Simulation summary

When SrZrP2 in R3m is calculated with r2SCAN meta-GGA, the D(EF) is 0.12 per eV per atom.